Crystal & System & Theory & Mean Eu-O bond length [Å] & Mean Eu-B bond length [Å] & Closest intermolecular H···H contact [Å] & Shortest intermolecular C···H distance [Å] & Shortest intermolecular B···H distance [Å] \\
\hline
solid Eu(C2H12B2N)3(thf) (C2H12B2N has SMILES [BH3-][N+]([BH3-])(C)C) & molecular crystal, space group Pca21, 8 formula units per primitive cell, an ordered model of a disordered crystal & rev-vdW-DF2 & 2.472 & 2.818 & 1.90 & 2.71 & 2.88 \\